{"compound": "LiNbO3-type ZnSnO3", "space_group": "R3c", "system": "Ag substituting for Sn, 1 in 8", "method": "DFT (r2SCAN)", "lattice parameter a [Å]": 5.271, "unit cell dimension c [Å]": 14.02, "average nearest-neighbor distance at the 6-coordinate dopant site [Å]": 2.110, "relative change in mean atomic volume [%]": 0.036}
{"compound": "MgSnS2", "space_group": "Pmmm, orthorhombic", "system": "neutral S vacancy (V_S) (next to 6 Mg), 24-atom cell, from the pure elements", "method": "DFT (r2SCAN)", "formation enthalpy [eV]": 4.21}